Calculated properties

Formula; Symmetry; Case; Functional; Result; experiment
F1 O3 V2; #38; transition: Curie; PBE+U fit to orders; Curie-Weiss temperature by the fit to orders 134 K; F1 O3 V2 (rutile, P42/mnm): Curie-Weiss temperature = -70 K
manganese metagermanate (MnGeO3); #51; transition: Néel; r2SCAN+U fit to orders; Curie-Weiss temperature by the fit to orders -558 K; MnGeO3 (high-pressure phase): Curie-Weiss temperature = -245 K
Ba1 Fe1 Mn1 O1 Se2; #11; transition: Néel; r2SCAN fit to orders; Curie-Weiss temperature by the fit to orders -1093 K; -
Co1 F6 Tl1; #2; transition: Néel; r2SCAN+U fit to orders; "Curie-Weiss temperature by the fit to orders -34 K; magnon bandwidth by the fit to orders 4 meV; magnon speed by the fit to orders 2.3 km/s"; -
Cs1 Fe1 Se2; #15; transition: Néel; r2SCAN+rVV10 fit to orders; Curie-Weiss temperature by the fit to orders -2538 K; -
Mn1 O4 Ta1; #109; transition: Curie; r2SCAN fit to orders; "Curie-Weiss temperature by the fit to orders 238 K; magnon bandwidth by the fit to orders 61 meV; spin-wave stiffness by the fit to orders 63 meV Å²"; -
Ac1 Mo1 O3; #62; transition: Néel; r2SCAN+U fit to orders; "Curie-Weiss temperature by the fit to orders -498 K; magnon bandwidth by the fit to orders 83 meV; magnon speed by the fit to orders 30.4 km/s"; -
Cs1 Fe1 O2; #122; transition: Néel; r2SCAN+U+rVV10 fit to orders; "Curie-Weiss temperature by the fit to orders -1479 K; magnon bandwidth by the fit to orders 141 meV; magnon speed by the fit to orders 44.9 km/s"; -
Mn3 S6 Sb2; #5; transition: Néel; r2SCAN+rVV10 fit to orders; Curie-Weiss temperature by the fit to orders -1064 K; -
Cl3 Ni1 Tl1; #221; transition: Néel; r2SCAN+U+rVV10 fit to orders; "Curie-Weiss temperature by the fit to orders -627 K; magnon bandwidth by the fit to orders 136 meV; magnon speed by the fit to orders 56.9 km/s"; -
NiMn(CO3)2; R-3; transition: Curie; r2SCAN+U fit to orders; "Curie-Weiss temperature by the fit to orders -30 K; magnon bandwidth by the fit to orders 13 meV; spin-wave stiffness by the fit to orders 36 meV Å²"; -
manganese monoxide (MnO); #194; transition: Néel; r2SCAN+U fit to orders; "Curie-Weiss temperature by the fit to orders -484 K; magnon bandwidth by the fit to orders 33 meV; magnon speed by the fit to orders 12.4 km/s"; MnO (fcc, Fm-3m): Curie-Weiss temperature = -610 K